Cd4S2SeTe in P-4m2 by Stillinger-Weber (force field) → B0 53 GPa
BaSiN2 in I-42d by HSE06+BSE → n_BSE(589 nm) 2.515